monoclinic Br₂HK (C2/c) / PBEsol / bulk modulus B_0: 9 GPa
BAl3Sb4 (P-4m2) / PBEsol / bulk modulus B_0: 61 GPa
Ta2Al (P63/mmc) / PBEsol / density of states N(E) averaged over approximately E_F ± 0.2 eV: 0.645 states/eV per atom
orthorhombic intermetallic Co₅Ga (Cmmm) / PBEsol+SOC / net spin moment: 1.13 μB/atom
tetragonal rubidium thallium fluoride Rb₄TlF₅ (I4) / PBEsol / C13: 15.39 GPa / C33: 51.24 GPa / C44: 10.07 GPa / Poisson's ratio (Voigt–Reuss–Hill average): 0.297 / polycrystalline longitudinal sound velocity: 3.106 km s⁻¹ / v_t (polycrystal): 1.670 km s⁻¹
trigonal yttrium oxyselenide (P3̄m1), +2.4% equibiaxial strain in (0001) / PET-OMat-S (machine-learned potential) / E_strain: 12.00 meV/atom / ⟨σ_∥⟩ (tension positive): 4.357 GPa
tetragonal manganese iron selenide MnFeSe₂ (P4̄m2) / HSE06 (remark: doubtful: it includes the strain energy of another functional's geometry) / ΔE_f: -0.22 eV/atom
monoclinic C₂SiTi (Cm) / PBEsol on HSE06 bands with spin–orbit coupling (remark: doubtful) / electron mobility averaged over all directions at 300 K: 266.5 cm² V⁻¹ s⁻¹ / μ_p at 300 K (isotropic average): 37.13 cm² V⁻¹ s⁻¹